Computed values

Formula, Space group, System, Theory, Result
PrCuO3, R-3c, +2.25% shear strain between [11-20] and [0001], PBEsol+DMFT, maximum PM-phase persistent d-shell moment 0.133 μB; max. d-shell μ_inst 0.942 μB; mass enhancement m*/m 1.341
ZrS, No. 186, -, HSE06, energy per atom referenced to the P4/nmm structure 398.6 meV per atom
Ca3TaTi2O9, No. 164, -, GGA-PBEsol, enthalpy of formation -3.13 eV atom⁻¹
Zn2Cd2S2TeSe, No. 123, -, HSE06, enthalpy of formation -0.41 eV atom⁻¹